First-principles data

At the r²SCAN level, Ca4Gd3At17 (P1, No. 1) shows a density of 5.77 g/cm³ and a signed distance to the hull of all other phases (positive above) of 54 meV per atom. At the r²SCAN+U level, tavorite LiCo(SO4)F shows a density of 3.39 g/cm³ and a signed distance to the hull of all other phases (positive above) of 6 meV per atom. According to r²SCAN, MgAgSb (P4/nmm, No. 129) has a density of 6.15 g/cm³, a signed distance to the hull of all other phases (positive above) of 118 meV per atom, a cohesive energy (E_coh) of 2.54 eV per atom and a density of states at the Fermi energy of 0.44 per eV per atom. According to r²SCAN+U+rVV10, RaMnO(BO3) (P21/m, No. 11) has a density of 6.11 g/cm³ and a signed distance to the hull of all other phases (positive above) of 50 meV per atom. At the r²SCAN+U level, Na2NiMn4Cl13 (P-1) shows a density of 2.68 g/cm³ and a signed distance to the hull of all other phases (positive above) of 26 meV per atom. At the r²SCAN level, Ba4Bi3 (I-43d, No. 220) shows a density of 6.42 g/cm³, a signed distance to the hull of all other phases (positive above) of 21 meV per atom, a cohesive energy (E_coh) of 3.30 eV per atom and a density of states at the Fermi energy of 1.06 per eV per atom. At the r²SCAN+rVV10 level, CuAuI2 (C2/m, No. 12) shows a density of 7.03 g/cm³ and a cohesive energy (E_coh) of 2.77 eV per atom. According to r²SCAN, Cs2Rh3Tl2Pb5 (P-62m) has a density of 9.53 g/cm³, a signed distance to the hull of all other phases (positive above) of 29 meV per atom, a cohesive energy (E_coh) of 3.17 eV per atom and a density of states at the Fermi energy of 0.34 per eV per atom. According to r²SCAN, Eu2Hf2O5S2 (I4/mmm) has a density of 7.14 g/cm³, a signed distance to the hull of all other phases (positive above) of 50 meV per atom, a cohesive energy (E_coh) of 6.53 eV per atom and a density of states at the Fermi energy of 0.42 per eV per atom. At the r²SCAN level, Hg2CdO2(SeO4) (P-1, No. 2) shows a density of 7.35 g/cm³, a signed distance to the hull of all other phases (positive above) of -26 meV per atom and a cohesive energy (E_coh) of 2.94 eV per atom. At the r²SCAN level, Ni3Bi (P63/mmc) shows a density of 11.54 g/cm³, a signed distance to the hull of all other phases (positive above) of 214 meV per atom, a cohesive energy (E_coh) of 3.85 eV per atom and a density of states at the Fermi energy of 0.87 per eV per atom. According to r²SCAN+rVV10, AgTcCl6 (Pc, No. 7) has a density of 3.78 g/cm³, a cohesive energy (E_coh) of 3.07 eV per atom and a density of states at the Fermi energy of 0.277 per eV per atom.